With scalar-relativistic ωB97M-V, we obtain for a single gas-phase pair of neutral Al and V atoms (lowest electronic state found, classical scattering by the repulsive part of the potential, by centre-of-mass energy) (remark: not checked against measurements) a momentum transfer cross-section σmt at a collision energy of 100 eV of 3.09 Å², a momentum transfer cross-section σmt at a collision energy of 300 eV of 1.75 Å², a momentum transfer cross-section σmt at a collision energy of 1000 eV of 0.772 Å² and a momentum transfer cross-section σmt at a collision energy of 3000 eV of 0.347 Å².

Calculations on a single gas-phase pair of neutral Na and Xe atoms (lowest electronic state found, classical scattering by the repulsive part of the potential, by centre-of-mass energy) with scalar-relativistic Hartree-Fock (remark: not checked against measurements; the basis may hold a barely bound electron too tightly) yield a momentum transfer cross-section σmt at a collision energy of 3000 eV of 0.528 Å².

With scalar-relativistic LDA, we obtain for a single gas-phase pair of neutral Y and I atoms (lowest electronic state found, classical scattering by the repulsive part of the potential, by centre-of-mass energy) (remark: not checked against measurements) a momentum transfer cross-section σmt at a collision energy of 100 eV of 5.79 Å², a momentum transfer cross-section σmt at a collision energy of 300 eV of 3.52 Å², a momentum transfer cross-section σmt at a collision energy of 1000 eV of 1.89 Å² and a momentum transfer cross-section σmt at a collision energy of 3000 eV of 1.01 Å².

With scalar-relativistic PBE0, we obtain for a single gas-phase pair of neutral Na and Hf atoms (lowest electronic state found, classical scattering by the repulsive part of the potential, by centre-of-mass energy) (remark: not checked against measurements) a momentum transfer cross-section σmt at a collision energy of 100 eV of 3.59 Å², a momentum transfer cross-section σmt at a collision energy of 300 eV of 2.07 Å², a momentum transfer cross-section σmt at a collision energy of 1000 eV of 1.07 Å² and a momentum transfer cross-section σmt at a collision energy of 3000 eV of 0.535 Å².

With scalar-relativistic LDA, we obtain for a single gas-phase pair of neutral Ti and Cs atoms (lowest electronic state found, classical scattering by the repulsive part of the potential, by centre-of-mass energy) (remark: not checked against measurements) a momentum transfer cross-section σmt at a collision energy of 100 eV of 4.80 Å², a momentum transfer cross-section σmt at a collision energy of 300 eV of 2.91 Å², a momentum transfer cross-section σmt at a collision energy of 1000 eV of 1.48 Å² and a momentum transfer cross-section σmt at a collision energy of 3000 eV of 0.762 Å².

With scalar-relativistic r²SCAN, we obtain for a single gas-phase pair of neutral Mo and W atoms (lowest electronic state found, classical scattering by the repulsive part of the potential, by centre-of-mass energy) (remark: not checked against measurements) a momentum transfer cross-section σmt at a collision energy of 100 eV of 4.63 Å², a momentum transfer cross-section σmt at a collision energy of 300 eV of 3.18 Å², a momentum transfer cross-section σmt at a collision energy of 1000 eV of 1.91 Å² and a momentum transfer cross-section σmt at a collision energy of 3000 eV of 1.07 Å².

With scalar-relativistic MP2, we obtain for a single gas-phase pair of neutral Cr and La atoms (lowest electronic state found, classical scattering by the repulsive part of the potential, by centre-of-mass energy) (remark: not checked against measurements; less sure, as one determinant describes the pair poorly; far from CCSD(T), as second order isn't enough) a momentum transfer cross-section σmt at a collision energy of 100 eV of 4.15 Å², a momentum transfer cross-section σmt at a collision energy of 300 eV of 2.69 Å², a momentum transfer cross-section σmt at a collision energy of 1000 eV of 1.49 Å² and a momentum transfer cross-section σmt at a collision energy of 3000 eV of 0.784 Å².

With scalar-relativistic r²SCAN, we obtain for a single gas-phase pair of neutral He and Lu atoms (lowest electronic state found, classical scattering by the repulsive part of the potential, by centre-of-mass energy) (remark: not checked against measurements) a momentum transfer cross-section σmt at a collision energy of 100 eV of 1.72 Å², a momentum transfer cross-section σmt at a collision energy of 300 eV of 0.880 Å², a momentum transfer cross-section σmt at a collision energy of 1000 eV of 0.377 Å² and a momentum transfer cross-section σmt at a collision energy of 3000 eV of 0.153 Å².

Calculations on an isolated pair of neutral Na and Kr atoms (lowest electronic state found, classical scattering by the repulsive part of the potential, by centre-of-mass energy) with scalar-relativistic r²SCAN (remark: not checked against measurements) yield a momentum transfer cross-section σmt at a collision energy of 100 eV of 3.34 Å², a momentum transfer cross-section σmt at a collision energy of 300 eV of 1.85 Å², a momentum transfer cross-section σmt at a collision energy of 1000 eV of 0.906 Å² and a momentum transfer cross-section σmt at a collision energy of 3000 eV of 0.408 Å².

Calculations on a single gas-phase pair of neutral K and Ti atoms (lowest electronic state found, classical scattering by the repulsive part of the potential, by centre-of-mass energy) with scalar-relativistic MP2 (remark: not checked against measurements; less sure, as one determinant describes the pair poorly) yield a momentum transfer cross-section σmt at a collision energy of 100 eV of 3.45 Å², a momentum transfer cross-section σmt at a collision energy of 300 eV of 1.95 Å², a momentum transfer cross-section σmt at a collision energy of 1000 eV of 0.958 Å² and a momentum transfer cross-section σmt at a collision energy of 3000 eV of 0.434 Å².

Calculations on a single gas-phase pair of neutral He and W atoms (lowest electronic state found, classical scattering by the repulsive part of the potential, by centre-of-mass energy) with scalar-relativistic PBE0 (remark: not checked against measurements) yield a momentum transfer cross-section σmt at a collision energy of 100 eV of 1.73 Å², a momentum transfer cross-section σmt at a collision energy of 300 eV of 0.904 Å², a momentum transfer cross-section σmt at a collision energy of 1000 eV of 0.389 Å² and a momentum transfer cross-section σmt at a collision energy of 3000 eV of 0.156 Å².

With scalar-relativistic CCSD(T), we obtain for a single gas-phase pair of neutral Ni and Ge atoms (lowest electronic state found, classical scattering by the repulsive part of the potential, by centre-of-mass energy) (remark: not checked against measurements; less sure, as one determinant describes the pair poorly) a momentum transfer cross-section σmt at a collision energy of 100 eV of 3.55 Å² and a momentum transfer cross-section σmt at a collision energy of 300 eV of 2.27 Å².

With scalar-relativistic CCSD(T), we obtain for a single gas-phase pair of neutral Zn and Y atoms (lowest electronic state found, classical scattering by the repulsive part of the potential, by centre-of-mass energy) (remark: not checked against measurements; less sure, as one determinant describes the pair poorly) a momentum transfer cross-section σmt at a collision energy of 100 eV of 4.11 Å², a momentum transfer cross-section σmt at a collision energy of 300 eV of 2.50 Å², a momentum transfer cross-section σmt at a collision energy of 1000 eV of 1.39 Å² and a momentum transfer cross-section σmt at a collision energy of 3000 eV of 0.740 Å².

With scalar-relativistic r²SCAN, we obtain for a single gas-phase pair of neutral Ca and Ag atoms (lowest electronic state found, classical scattering by the repulsive part of the potential, by centre-of-mass energy) (remark: not checked against measurements) a momentum transfer cross-section σmt at a collision energy of 100 eV of 4.06 Å², a momentum transfer cross-section σmt at a collision energy of 300 eV of 2.49 Å², a momentum transfer cross-section σmt at a collision energy of 1000 eV of 1.36 Å² and a momentum transfer cross-section σmt at a collision energy of 3000 eV of 0.683 Å².

Calculations on an isolated pair of neutral Ga and Au atoms (lowest electronic state found, classical scattering by the repulsive part of the potential, by centre-of-mass energy) with scalar-relativistic PBE0 (remark: not checked against measurements) yield a momentum transfer cross-section σmt at a collision energy of 100 eV of 4.72 Å², a momentum transfer cross-section σmt at a collision energy of 300 eV of 3.07 Å², a momentum transfer cross-section σmt at a collision energy of 1000 eV of 1.72 Å² and a momentum transfer cross-section σmt at a collision energy of 3000 eV of 0.962 Å².

With scalar-relativistic MP2, we obtain for an isolated pair of neutral Fe and Rh atoms (lowest electronic state found, classical scattering by the repulsive part of the potential, by centre-of-mass energy) (remark: not checked against measurements; less sure, as one determinant describes the pair poorly; far from CCSD(T), as second order isn't enough) a momentum transfer cross-section σmt at a collision energy of 100 eV of 3.62 Å², a momentum transfer cross-section σmt at a collision energy of 300 eV of 2.39 Å², a momentum transfer cross-section σmt at a collision energy of 1000 eV of 1.37 Å² and a momentum transfer cross-section σmt at a collision energy of 3000 eV of 0.738 Å².

With scalar-relativistic PBE0, we obtain for a single gas-phase pair of neutral Co and W atoms (lowest electronic state found, classical scattering by the repulsive part of the potential, by centre-of-mass energy) (remark: not checked against measurements) a momentum transfer cross-section σmt at a collision energy of 100 eV of 3.89 Å², a momentum transfer cross-section σmt at a collision energy of 300 eV of 2.60 Å², a momentum transfer cross-section σmt at a collision energy of 1000 eV of 1.54 Å² and a momentum transfer cross-section σmt at a collision energy of 3000 eV of 0.867 Å².

Calculations on a single gas-phase pair of neutral Ga and Zr atoms (lowest electronic state found, classical scattering by the repulsive part of the potential, by centre-of-mass energy) with scalar-relativistic Hartree-Fock (remark: not checked against measurements) yield a momentum transfer cross-section σmt at a collision energy of 100 eV of 4.37 Å², a momentum transfer cross-section σmt at a collision energy of 300 eV of 2.63 Å², a momentum transfer cross-section σmt at a collision energy of 1000 eV of 1.42 Å² and a momentum transfer cross-section σmt at a collision energy of 3000 eV of 0.761 Å².

Calculations on a single gas-phase pair of neutral He and Ca atoms (lowest electronic state found, classical scattering by the repulsive part of the potential, by centre-of-mass energy) with scalar-relativistic CCSD(T) (remark: not checked against measurements) yield a momentum transfer cross-section σmt at a collision energy of 100 eV of 1.32 Å², a momentum transfer cross-section σmt at a collision energy of 300 eV of 0.586 Å², a momentum transfer cross-section σmt at a collision energy of 1000 eV of 0.207 Å² and a momentum transfer cross-section σmt at a collision energy of 3000 eV of 0.0620 Å².

With scalar-relativistic Hartree-Fock, we obtain for a single gas-phase pair of neutral Nb and Sn atoms (lowest electronic state found, classical scattering by the repulsive part of the potential, by centre-of-mass energy) (remark: not checked against measurements) a momentum transfer cross-section σmt at a collision energy of 100 eV of 5.48 Å², a momentum transfer cross-section σmt at a collision energy of 300 eV of 3.38 Å², a momentum transfer cross-section σmt at a collision energy of 1000 eV of 1.87 Å² and a momentum transfer cross-section σmt at a collision energy of 3000 eV of 1.01 Å².

Calculations on a homonuclear pair of neutral lithium atoms in isolation (lowest electronic state found, classical scattering by the repulsive part of the potential, by centre-of-mass energy) with scalar-relativistic ωB97M-V (remark: not checked against measurements) yield a momentum transfer cross-section σmt at a collision energy of 100 eV of 0.602 Å², a momentum transfer cross-section σmt at a collision energy of 300 eV of 0.211 Å² and a momentum transfer cross-section σmt at a collision energy of 1000 eV of 0.0489 Å².

Calculations on a single gas-phase pair of neutral Ni and Zr atoms (lowest electronic state found, classical scattering by the repulsive part of the potential, by centre-of-mass energy) with scalar-relativistic ωB97M-V (remark: not checked against measurements) yield a momentum transfer cross-section σmt at a collision energy of 100 eV of 3.66 Å², a momentum transfer cross-section σmt at a collision energy of 300 eV of 2.36 Å², a momentum transfer cross-section σmt at a collision energy of 1000 eV of 1.36 Å² and a momentum transfer cross-section σmt at a collision energy of 3000 eV of 0.722 Å².

With scalar-relativistic MP2, we obtain for an isolated pair of neutral Sc and I atoms (lowest electronic state found, classical scattering by the repulsive part of the potential, by centre-of-mass energy) (remark: not checked against measurements) a momentum transfer cross-section σmt at a collision energy of 100 eV of 4.99 Å², a momentum transfer cross-section σmt at a collision energy of 300 eV of 2.97 Å² and a momentum transfer cross-section σmt at a collision energy of 1000 eV of 1.48 Å².

Calculations on a single gas-phase pair of neutral Na and Hg atoms (lowest electronic state found, classical scattering by the repulsive part of the potential, by centre-of-mass energy) with scalar-relativistic PBE0 (remark: not checked against measurements) yield a momentum transfer cross-section σmt at a collision energy of 100 eV of 3.92 Å², a momentum transfer cross-section σmt at a collision energy of 300 eV of 2.33 Å², a momentum transfer cross-section σmt at a collision energy of 1000 eV of 1.19 Å² and a momentum transfer cross-section σmt at a collision energy of 3000 eV of 0.592 Å².